First-principles data

SOGGA predicts that Ba3SrO4 (space group Cmmm) has a volume of 19.6 Å³ per atom.